Calculated properties

Co2ZnSi (Fm-3m) by r²SCAN => theoretical energy gap 0.0 eV
In2HgSe3 (C2/m) by HSE06 => theoretical energy gap 1.8 eV